Within r2SCAN meta-GGA, Cs₄Ni₃ZnF₁₂ (space group R3̄m) is found to have a largest local spin magnetic moment μ_spin of 1.760 μ_B. A free-standing 2D crystal of chromium germanium tritelluride (CrGeTe₃) (under an in-plane biaxial strain of +1.2%) was studied in r2SCAN meta-GGA, where its largest local spin magnetic moment μ_spin equals 2.984 μ_B.